We ran r2SCAN molecular dynamics on a PKA on the W sublattice of tungsten diselenide (2H stacking, PKA with 6 bonded Se, 150-atom cell, 0 K, lattice from r2SCAN+rVV10, launched along [-1 0.52 0.48 0.11] (36° from a bonded neighbour), path 0.9 Å from the W atom 3.2 Å in front) (remark: not checked against measurements) and found that its threshold displacement energy for any permanent damage is 49.1 eV and its threshold displacement energy for Frenkel pair formation (not necessarily involving the struck atom) is 49.1 eV.
When a PKA on the Al sublattice of aluminum antimonide [F-43m, cubic] (4 Sb nearest neighbours, 144-atom supercell at 0 K, initial velocity ~3° from [-1-1-1] and 68° from the vector to one of those neighbours, aimed to miss the Sb atom 4.6 Å ahead by 2.3 Å) is calculated with r2SCAN molecular dynamics (remark: not checked against measurements; may depend on the cell's size, as an interstitial ended nearer an image of its vacancy), the threshold displacement energy for any permanent damage is 23.7 eV and the threshold displacement energy for Frenkel pair formation (not necessarily involving the struck atom) is 23.7 eV.
When a PKA on the Te sublattice of antimony telluride (tetradymite structure, 3 bonded Sb neighbours, 140-atom simulation cell, 0 K, lattice from r2SCAN+rVV10, PKA velocity along [-0.48 1 -0.52 -0.01], misaligned 46° from the nearest bond direction, straight-line closest approach 0.2 Å to the Te atom 4.3 Å downstream) is calculated with r2SCAN molecular dynamics (remark: not checked against measurements), the threshold displacement energy for any permanent damage is 13.7 eV and the threshold displacement energy for Frenkel pair formation (not necessarily involving the struck atom) is 13.7 eV.
When a recoiling N atom in Si2N2O (sinoite structure, axes c < b < a, bonded to 3 Si, 200-atom cell at 0 K, kicked along [-0.17 1 -0.64], 54° from pointing at a bonded neighbour, on a line that passes 1.4 Å from the Si atom 1.0 Å ahead) is calculated with r2SCAN molecular dynamics (remark: this method missed its lab check in oxides; an atom ends near the limit at which its site counts as vacant), the threshold displacement energy for Frenkel pair formation (not necessarily involving the struck atom) is 16.4 eV.